Q: What does HSE06 on r²SCAN geometries give for an O atom (bonded to 3 In; 3.41 Å from the defect) at an O vacancy (charge +2; the missing O was bonded to 2 Ga; nearest metals Ga at 2.2 Å, Ga at 2.7 Å, Ga at 2.9 Å, In at 3.4 Å and In at 3.5 Å) in amorphous ternary oxide containing indium and gallium in a mole ratio of 1 to 2 (remark: such values missed their lab check; a learned potential made the glass)?
A: The ¹⁷O QCC (C_Q) is 5.04 MHz.

Task: estimate the LAK on r²SCAN geometries result for an O atom (bonded to 2 In and 2 Zn; 3.60 Å from the defect) at interstitial H (charge +1; as a hydroxyl; nearest metals Zn at 2.5 Å, Zn at 2.6 Å, Zn at 2.6 Å, Zn at 2.7 Å and Zn at 2.9 Å) in amorphous In-Zn oxide (In:Zn = 1:2) (remark: such values missed their lab check; a learned potential made the glass).
Answer: ¹⁷O QCC (C_Q) 2.23 MHz

Q: What does HSE06 on r²SCAN geometries give for an O atom (bonded to 2 Ga and 1 Zn; 2.82 Å from the defect) at an O vacancy holding one H (charge +1; as H on metal; the missing O was bonded to 3 Ga; nearest metals Ga at 1.6 Å, Ga at 2.7 Å, Ga at 3.2 Å, Ga at 3.4 Å and Zn at 3.4 Å) in amorphous Ga-Zn oxide (Ga:Zn = 2:1) (remark: such values missed their lab check; a learned potential made the glass)?
A: The ¹⁷O QCC (C_Q) is 5.11 MHz.

Task: estimate the LAK on r²SCAN geometries result for an O atom (bonded to 3 In and 1 Zn at 2.07 to 2.19 Å) in amorphous ternary oxide containing indium and zinc in a mole ratio of 2 to 1 (quenched structure 6, no defects) (remark: such values missed their lab check; a learned potential made the glass).
Answer: ¹⁷O QCC (C_Q) 1.96 MHz

Q: What does LAK on r²SCAN geometries give for an O atom (bonded to 1 Ga and 2 Zn; 2.86 Å from the defect) at an O vacancy holding one H (charge +1; as H on metal; the missing O was bonded to 1 Ga and 3 Zn; nearest metals Zn at 1.7 Å, Zn at 2.1 Å, Zn at 2.2 Å, Ga at 3.0 Å and Zn at 3.4 Å) in amorphous ternary oxide containing gallium and zinc in a mole ratio of 1 to 5 (remark: such values missed their lab check; a learned potential made the glass; the sign means little, as η is near 1)?
A: The ¹⁷O QCC (C_Q) is 2.65 MHz.

Task: estimate the LAK on r²SCAN geometries result for an O atom (bonded to 2 Ga and 1 Zn at 1.80 to 2.05 Å) in amorphous ternary oxide containing gallium and zinc in a mole ratio of 5 to 1 (quenched structure 6, no defects) (remark: such values missed their lab check; a learned potential made the glass; the sign means little, as η is near 1).
Answer: ¹⁷O QCC (C_Q) -5.13 MHz

Task: estimate the LAK on r²SCAN geometries result for an O atom (bonded to 3 In; 3.89 Å from the defect) at interstitial H (charge +1; as a hydroxyl; nearest metals In at 2.6 Å, In at 2.7 Å, In at 3.1 Å, In at 3.3 Å and In at 3.4 Å) in amorphous In2O3 (remark: such values missed their lab check; a learned potential made the glass; includes a lasting rearrangement of the glass).
Answer: ¹⁷O QCC (C_Q) 4.91 MHz

Task: estimate the r²SCAN with semicore states result for an O atom (bonded to 1 In and 2 Ga at 1.86 to 2.19 Å) in amorphous In-Ga-Zn oxide (In:Ga:Zn = 2:1:3) (defect-free, quenched sample 5) (remark: such values missed their lab check; a learned potential made the glass).
Answer: ¹⁷O QCC (C_Q) 5.07 MHz

Q: What does HSE06 on r²SCAN geometries give for an O atom (bonded to 3 In; to 4 In without the defect; 3.62 Å from the defect) at an O vacancy holding two H (charge 0; as two H on metals; the missing O was bonded to 2 In and 1 Ga; nearest metals In at 1.8 Å, Ga at 2.0 Å, In at 2.9 Å, Zn at 3.1 Å and In at 3.3 Å) in amorphous oxide with a metal composition of In:Ga:Zn = 3:1:1 (remark: such values missed their lab check; a learned potential made the glass; includes a lasting rearrangement of the glass)?
A: The ¹⁷O QCC (C_Q) is 3.92 MHz.

Task: estimate the r²SCAN result for an O atom (neighbours In at 2.07 Å (which has 5 O), In at 2.13 Å (6 O), In at 2.15 Å (6 O), In at 2.54 Å (4 O); 3.6 Å from the defect) at an O vacancy holding one H (charge -1; as H on metal; the missing O was bonded to 1 In and 2 Ga; nearest metals Ga at 1.7 Å, In at 1.8 Å, Ga at 2.1 Å, Ga at 3.0 Å and Ga at 3.5 Å) in amorphous In-Ga-Zn oxide (In:Ga:Zn = 2:3:1) (remark: such values missed their lab check; a learned potential made the glass; the structure isn't a minimum in HSE06; metals trap two of the electrons, and in HSE06 such forms are almost never as stable as charge +1; includes a lasting rearrangement of the glass).
Answer: ¹⁷O QCC (C_Q) 2.23 MHz and η (EFG) 0.24

Q: What does r²SCAN give for an O atom (bonded to 2 Ga and 1 Zn; 3.99 Å from the defect) at an O vacancy holding one H (charge -1; as H on metal; the missing O was bonded to 1 In and 2 Ga; nearest metals Ga at 1.8 Å, Ga at 2.0 Å, In at 2.5 Å, Zn at 3.3 Å and Ga at 3.4 Å) in amorphous oxide with a metal composition of In:Ga:Zn = 1:4:1 (remark: such values missed their lab check; a learned potential made the glass; it may ionize in a larger cell; metals trap two of the electrons, and in HSE06 such forms are almost never as stable as charge +1)?
A: The ¹⁷O QCC (C_Q) is 5.69 MHz and the η (EFG) is 0.47.

Task: estimate the HSE06 on r²SCAN geometries result for an O atom (bonded to 3 Ga; 3.91 Å from the defect) at an O vacancy (charge +2; the missing O was bonded to 1 Ga and 3 Zn; nearest metals Ga at 2.2 Å, Zn at 2.7 Å, Zn at 2.8 Å, Zn at 2.8 Å and Zn at 3.1 Å) in amorphous ternary oxide containing gallium and zinc in a mole ratio of 1 to 1 (remark: such values missed their lab check; a learned potential made the glass; includes a lasting rearrangement of the glass).
Answer: ¹⁷O QCC (C_Q) 5.34 MHz

Q: What does r²SCAN give for an O atom (bonded to 1 In and 2 Ga; 2.60 Å from the defect) at an O vacancy with one H 3.7 Å away (charge -1; as H on metal; the missing O was bonded to 1 In, 1 Ga and 2 Zn; the metals nearest to the vacant site are Zn at 1.6 Å, In at 2.0 Å, In at 2.2 Å, Zn at 2.3 Å and Ga at 3.0 Å) in amorphous oxide with a metal composition of In:Ga:Zn = 4:2:3 (remark: such values missed their lab check; a learned potential made the glass; it may ionize in a larger cell; metals trap two of the electrons, and in HSE06 such forms are almost never as stable as charge +1)?
A: The ¹⁷O QCC (C_Q) is 5.12 MHz and the η (EFG) is 0.39.

Q: What does HSE06 on r²SCAN geometries give for an O atom (bonded to 2 In and 1 Ga; 3.90 Å from the defect) at an O vacancy with one H 4.0 Å away (charge +1; as H on metal; the missing O was bonded to 1 In and 2 Zn; the metals nearest to the vacant site are Zn at 1.8 Å, In at 2.2 Å, Zn at 2.3 Å, In at 2.8 Å and Ga at 3.1 Å) in a-InGaZnO4 model prepared by cooling at 270 K/ps (remark: such values missed their lab check; a learned potential made the glass; includes a lasting rearrangement of the glass)?
A: The ¹⁷O QCC (C_Q) is 4.04 MHz.

Task: estimate the r²SCAN result for an O atom (bonded to 1 In and 2 Ga; 3.49 Å from the defect) at an O vacancy (charge +2; the missing O was bonded to 1 In and 2 Ga; nearest metals In at 2.2 Å, Ga at 2.4 Å, Ga at 2.8 Å, In at 2.9 Å and In at 3.4 Å) in amorphous ternary oxide containing indium and gallium in a mole ratio of 1 to 1 (remark: such values missed their lab check; a learned potential made the glass; includes a lasting rearrangement of the glass).
Answer: ¹⁷O QCC (C_Q) 4.94 MHz and η (EFG) 0.35

Task: estimate the r²SCAN result for an O atom (bonded to 1 In, 1 Ga and 2 Zn; to 1 In and 3 Zn without the defect; 2.80 Å from the defect) at interstitial H (charge -1; as a hydroxyl; nearest metals Zn at 2.4 Å, Zn at 2.4 Å, Zn at 2.4 Å, Ga at 2.6 Å and In at 2.7 Å) in amorphous oxide with a metal composition of In:Ga:Zn = 5:1:6 (remark: such values missed their lab check; a learned potential made the glass; it may ionize in a larger cell; metals trap two of the electrons, and in HSE06 such forms are almost never as stable as charge +1; includes a lasting rearrangement of the glass).
Answer: ¹⁷O QCC (C_Q) 2.52 MHz and η (EFG) 0.29

Task: estimate the r²SCAN result for an O atom (bonded to 4 In; 2.90 Å from the defect) at an O vacancy (charge 0; the missing O was bonded to 3 In and 1 Ga; nearest metals Ga at 1.7 Å, In at 1.9 Å, In at 2.4 Å, In at 2.9 Å and In at 3.5 Å) in amorphous oxide with a metal composition of In:Ga:Zn = 10:1:1 (remark: such values missed their lab check; a learned potential made the glass).
Answer: ¹⁷O QCC (C_Q) 2.21 MHz and η (EFG) 0.45

Task: estimate the r²SCAN result for an O atom (bonded to 1 In and 3 Zn; 3.07 Å from the defect) at an O vacancy (charge 0; the missing O was bonded to 1 In and 3 Zn; nearest metals Zn at 1.8 Å, Zn at 1.9 Å, In at 2.2 Å, Zn at 2.8 Å and Zn at 3.4 Å) in amorphous ternary oxide containing indium and zinc in a mole ratio of 1 to 3 (remark: such values missed their lab check; a learned potential made the glass).
Answer: ¹⁷O QCC (C_Q) 2.73 MHz and η (EFG) 0.78

Q: What does r²SCAN give for an O atom (bonded to 1 In and 2 Ga; 2.56 Å from the defect) at an O vacancy (charge +2; the missing O was bonded to 1 In, 1 Ga and 2 Zn; nearest metals In at 2.2 Å, Zn at 2.3 Å, Ga at 2.5 Å, Zn at 2.6 Å and In at 3.6 Å) in amorphous oxide with a metal composition of In:Ga:Zn = 3:2:1 (remark: such values missed their lab check; a learned potential made the glass; includes a lasting rearrangement of the glass)?
A: The ¹⁷O QCC (C_Q) is -4.68 MHz and the η (EFG) is 0.87.

Task: estimate the LAK on r²SCAN geometries result for an O atom (bonded to 3 Ga; 3.04 Å from the defect) at an O vacancy holding one H (charge -1; as H on metal; the missing O was bonded to 1 In and 2 Ga; nearest metals Ga at 1.6 Å, In at 1.7 Å, Ga at 2.2 Å, Ga at 3.3 Å and In at 3.4 Å) in amorphous In-Ga oxide (In:Ga = 1:5) (remark: such values missed their lab check; a learned potential made the glass; metals trap two of the electrons, and in HSE06 such forms are almost never as stable as charge +1; includes a lasting rearrangement of the glass).
Answer: ¹⁷O QCC (C_Q) 5.07 MHz

Q: What does LAK on r²SCAN geometries give for an O atom (bonded to 1 Ga and 3 Zn; 3.21 Å from the defect) at an O vacancy holding one H (charge +1; as H on metal; the missing O was bonded to 1 Ga and 2 Zn; nearest metals Ga at 1.8 Å, Zn at 1.9 Å, Zn at 2.4 Å, Zn at 3.3 Å and Zn at 3.4 Å) in amorphous Ga-Zn oxide (Ga:Zn = 1:2) (remark: such values missed their lab check; a learned potential made the glass)?
A: The ¹⁷O QCC (C_Q) is -1.87 MHz.

Q: What does r²SCAN with semicore states give for an O atom (bonded to 1 Ga and 2 Zn at 1.85 to 1.97 Å) in amorphous oxide with a metal composition of In:Ga:Zn = 1:3:6 (quenched structure 8, no defects) (remark: such values missed their lab check; a learned potential made the glass)?
A: The ¹⁷O QCC (C_Q) is 5.34 MHz.

Task: estimate the r²SCAN result for an O atom (bonded to 2 In and 2 Zn; 2.58 Å from the defect) at an O vacancy with one H 2.6 Å away (charge -1; as H on metal; the missing O was bonded to 1 In, 1 Ga and 2 Zn; the metals nearest to the vacant site are Ga at 1.6 Å, In at 1.7 Å, Zn at 2.2 Å, Zn at 2.3 Å and Zn at 3.6 Å) in amorphous oxide with a metal composition of In:Ga:Zn = 2:1:1 (remark: such values missed their lab check; a learned potential made the glass; metals trap two of the electrons, and in HSE06 such forms are almost never as stable as charge +1).
Answer: ¹⁷O QCC (C_Q) -2.47 MHz and η (EFG) 0.47

Q: What does r²SCAN give for an O atom (bonded to 3 Ga; 3.85 Å from the defect) (the lower in coupling of 2 such) at an O vacancy (charge +2; the missing O was bonded to 3 Ga; nearest metals Ga at 1.7 Å, Ga at 2.1 Å, Ga at 2.8 Å, Ga at 3.1 Å and Ga at 3.6 Å) in a-Ga2O3 (remark: such values missed their lab check; a learned potential made the glass; includes a lasting rearrangement of the glass)?
A: The ¹⁷O QCC (C_Q) is 5.36 MHz and the η (EFG) is 0.39.

Q: What does r²SCAN give for an O atom (bonded to 1 Ga and 2 Zn; 2.70 Å from the defect) at interstitial H (charge -1; as H on metal; nearest metals Zn at 1.6 Å, Zn at 1.7 Å, In at 2.9 Å, In at 2.9 Å and Zn at 3.0 Å) in amorphous oxide with a metal composition of In:Ga:Zn = 1:1:4 (remark: such values missed their lab check; a learned potential made the glass; usually not the lowest form at this charge)?
A: The ¹⁷O QCC (C_Q) is 4.28 MHz and the η (EFG) is 0.15.

Q: What does r²SCAN give for an O atom (bonded to 2 Ga and 1 Zn; 3.39 Å from the defect) at an O vacancy holding one H (charge +1; as H on metal; the missing O was bonded to 2 Ga and 1 Zn; nearest metals Ga at 1.8 Å, Zn at 2.2 Å, Ga at 2.9 Å, Zn at 3.1 Å and Zn at 3.2 Å) in amorphous oxide with a metal composition of In:Ga:Zn = 1:1:2 (remark: such values missed their lab check; a learned potential made the glass; includes a lasting rearrangement of the glass)?
A: The ¹⁷O QCC (C_Q) is 4.80 MHz and the η (EFG) is 0.57.

Task: estimate the r²SCAN result for an O atom (bonded to 3 In and 1 Ga; 3.98 Å from the defect) at interstitial H (charge -1; as a hydroxyl; nearest metals Ga at 2.4 Å, In at 2.5 Å, In at 2.7 Å, In at 2.9 Å and In at 3.0 Å) in amorphous ternary oxide containing indium and gallium in a mole ratio of 2 to 1 (remark: such values missed their lab check; a learned potential made the glass; the structure isn't a minimum in HSE06; it may ionize in a larger cell; metals trap two of the electrons, and in HSE06 such forms are almost never as stable as charge +1).
Answer: ¹⁷O QCC (C_Q) -2.45 MHz and η (EFG) 0.55

Task: estimate the HSE06 on r²SCAN geometries result for an O atom (bonded to 2 In and 1 Zn; 3.22 Å from the defect) at an O vacancy (charge +2; the missing O was bonded to 2 Ga and 2 Zn; nearest metals Ga at 2.1 Å, Zn at 2.2 Å, Zn at 2.5 Å, Ga at 2.6 Å and Ga at 3.4 Å) in amorphous In-Ga-Zn oxide (In:Ga:Zn = 1:2:1) (remark: such values missed their lab check; a learned potential made the glass).
Answer: ¹⁷O QCC (C_Q) 5.36 MHz

Q: What does LAK on r²SCAN geometries give for an O atom (bonded to 3 In and 1 Zn at 2.03 to 2.40 Å) in amorphous oxide with a metal composition of In:Ga:Zn = 2:1:2 (quenched structure 7, no defects) (remark: such values missed their lab check; a learned potential made the glass)?
A: The ¹⁷O QCC (C_Q) is 4.36 MHz.

Q: What does LAK on r²SCAN geometries give for an O atom (of a hydroxyl; neighbours In at 2.10 Å (which has 5 O), In at 2.23 Å (5 O), In at 2.36 Å (6 O); H at 1.018 Å; 1.02 Å from the defect) at an O vacancy holding two H (charge +2; as one H on metal and a hydroxyl; the missing O was bonded to 2 In and 1 Zn; nearest metals Zn at 1.9 Å, In at 2.3 Å, In at 2.5 Å, Zn at 2.7 Å and In at 3.4 Å) in amorphous ternary oxide containing indium and zinc in a mole ratio of 5 to 1 (remark: such values missed their lab check; a learned potential made the glass; the sign means little, as η is near 1)?
A: The ¹⁷O QCC (C_Q) is -3.80 MHz and the η (EFG) is 0.80.

Task: estimate the r²SCAN result for an O atom (bonded to 3 In and 1 Ga; 3.85 Å from the defect) at an O vacancy holding one H (charge -1; as H on metal; the missing O was bonded to 1 In and 2 Zn; nearest metals Zn at 1.8 Å, Zn at 2.0 Å, In at 2.1 Å, In at 3.3 Å and Ga at 3.4 Å) in amorphous oxide with a metal composition of In:Ga:Zn = 3:1:2 (remark: such values missed their lab check; a learned potential made the glass; it may ionize in a larger cell; metals trap two of the electrons, and in HSE06 such forms are almost never as stable as charge +1).
Answer: ¹⁷O QCC (C_Q) -2.37 MHz and η (EFG) 0.71